Computed values

Within r2SCAN, monoclinic KNaNpO3 (space group No. 12) is found to have an energy of formation of -2.7 eV per atom.
monoclinic LaSc2NbS6 (space group No. 14) was studied in r2SCAN+rVV10, where its energy of formation equals -2.1 eV per atom.
monoclinic Sr2Mg3O5 (space group No. 12) was studied in r2SCAN, where its energy of formation equals -2.7 eV per atom.
NbSe (space group C2/m) was studied in r2SCAN+rVV10, where its energy of formation equals -0.9 eV per atom.
triclinic CuAu5Se3 (space group No. 2) was studied in r2SCAN+rVV10, where its energy of formation equals 0.0 eV per atom.
CuFeO(AsO4) (space group C2/c) was studied in r2SCAN, where its energy of formation equals -1.3 eV per atom.
rhombohedral CuTi2N3 (space group No. 166) was studied in r2SCAN, where its energy of formation equals -1.3 eV per atom.
Within r2SCAN+rVV10, NiAs-type CoSb (space group P63/mmc) is found to have an energy of formation of -0.1 eV per atom. In experiments on it, the formation enthalpy is -41.8 kJ/mol (γ).
Within r2SCAN+rVV10, monoclinic YSbSe4 (space group No. 14) is found to have an energy of formation of -1.0 eV per atom.
KAgFe2S4 (space group Pc) was studied in r2SCAN, where its energy of formation equals -0.7 eV per atom.
Within r2SCAN+U, monoclinic CuZnV2O6 (space group No. 9) is found to have an energy of formation of -2.0 eV per atom.
trigonal Ca2CuGe2As (space group No. 156) was studied in r2SCAN, where its energy of formation equals -0.7 eV per atom.
tetragonal ScZrF7 (space group No. 139) was studied in r2SCAN+rVV10, where its energy of formation equals -4.1 eV per atom.
Within r2SCAN, NbMnAuSnSi (space group P21/m) is found to have an energy of formation of -0.3 eV per atom.
Within r2SCAN, rhombohedral ZrMn3Rh4Ga2 (space group No. 166) is found to have an energy of formation of -0.6 eV per atom.
rhombohedral Ga2GeSi2Te3 (space group No. 160) was studied in optB86b-vdW, where its energy of formation equals -0.1 eV per atom.
orthorhombic FeSi2P4 (space group No. 58) was studied in r2SCAN+rVV10, where its energy of formation equals -0.3 eV per atom.
Within r2SCAN+D4, SbAs (space group R-3m) is found to have an energy of formation of 0.0 eV per atom.
Within r2SCAN+U, monoclinic SrNiHf2O6 (space group No. 11) is found to have an energy of formation of -3.2 eV per atom.
orthorhombic TaFe2As3 (space group No. 31) was studied in r2SCAN+rVV10, where its energy of formation equals -0.3 eV per atom.
Within r2SCAN, monoclinic CZGS (space group No. 7) is found to have an energy of formation of -0.6 eV per atom.
Within r2SCAN, trigonal zinc gallium sulfide (space group No. 164) is found to have an energy of formation of -0.7 eV per atom.
orthorhombic rubidium ferrite was studied in r2SCAN+U, where its energy of formation equals -1.8 eV per atom.
trigonal CaZn2CoTe4 (space group No. 156) was studied in r2SCAN, where its energy of formation equals -0.7 eV per atom.
orthorhombic KLaRe2O6 (space group No. 31) was studied in HSE06, where its energy of formation equals -2.0 eV per atom.
Within PBEsol, cubic Re3Co (space group No. 223) is found to have an energy of formation of 0.1 eV per atom.
Within r2SCAN, hexagonal ZrWB4 (space group No. 191) is found to have an energy of formation of -0.6 eV per atom.
rhombohedral Mg4VO5 (space group No. 166) was studied in HSE06, where its energy of formation equals -2.7 eV per atom.
trigonal Hf3P4 (space group No. 164) was studied in r2SCAN+rVV10, where its energy of formation equals -1.2 eV per atom.
monoclinic ZnSi2O5 (space group No. 7) was studied in r2SCAN, where its energy of formation equals -2.7 eV per atom.
Sc2SnSiSe6 (space group P-1) was studied in r2SCAN+rVV10, where its energy of formation equals -1.2 eV per atom.
cubic RaZrF6 (space group No. 225) was studied in r2SCAN, where its energy of formation equals -4.1 eV per atom.